- CsLiMnCl4 (space group No. 11): HSE maximum absolute local magnetic moment on Mn (atomic-sphere integration) 4.33 Bohr magnetons
- La5Ga4SnSb10 (space group No. 1): r2SCAN+rVV10 volume 28.0 Å³/atom
- CaBi2SnO6 (space group No. 146): r²SCAN Bi 6s electron count per atom (filled states) 1.8, band center ε_6s − E_VBM of occupied Bi states -8.32 eV, Bi 6p electron count per atom (filled states) 1.4, band center ε_6p − E_VBM of occupied Bi states -3.32 eV, Sn 5s electron count per atom (filled states) 0.7, band center ε_5s − E_VBM of occupied Sn states -6.11 eV
- Zr3Se2 (space group No. 139): r2SCAN+rVV10 Zr 4d electron count per atom (filled states) 3.1, occupied Zr 4d band centre relative to EF -1.94 eV, Se 4p electron count per atom (filled states) 4.5, occupied Se 4p band centre relative to EF -4.46 eV
- ZnGe13Si17P (space group No. 6): r²SCAN avg. Bader charge (Zn) 0.37 e, avg. Bader charge (Ge) -0.19 e, avg. Bader charge (Si) 0.18 e, avg. Bader charge (P) -1.00 e
- Rb2NpBr2Cl4 (space group No. 139): r2SCAN+rVV10 CBM effective mass 22.00 m0
- Ge19P4Br4 clathrate: r²SCAN Vzz at the P nucleus -0.029 ×10²¹ V/m², η of the EFG at P 0.00
- Ag2ScAlSe4 (space group No. 31): r2SCAN+rVV10 CBM effective mass 1.70 m0
- ordered W0.5Mo0.5Cr (space group No. 123): r²SCAN absorption cross section per particle volume (C_abs/V) for a small sphere immersed in water, 400 to 700 nm 8.1 μm²/μm³, absorption cross section per particle volume (C_abs/V) for a small sphere immersed in water, 700 to 1350 nm 3.3 μm²/μm³
- K2AgSbBr6 (space group No. 14): r2SCAN+rVV10 volume 31.2 Å³/atom
- Y3Ru2Ir (space group P4/mmm): r²SCAN avg. Bader charge (Y) 1.57 e, avg. Bader charge (Ru) -1.50 e, avg. Bader charge (Ir) -1.70 e
- Sc2Mg2Ag2AuZn (space group No. 115): r²SCAN formation energy per atom -0.42 eV per atom
- LiCaI3 (space group No. 11): r2SCAN+rVV10 mh* (⊥ ab plane) 0.62 m0, hole eff. mass (b direction) 1.8 m0, hole effective mass along the a axis 7.1 m0
- FrLiAm2O4 (space group No. 63): r²SCAN volume 16.7 Å³/atom
- K4LaCe3S8 (space group No. 166): r2SCAN+rVV10 Ce 4f electron count per atom (filled states) 1.2, band center ε_4f − E_VBM of occupied Ce states -0.31 eV, S 3p electron count per atom (filled states) 4.8, band center ε_3p − E_VBM of occupied S states -3.02 eV
- VAgAu6 (space group No. 123): r²SCAN volume 17.3 Å³/atom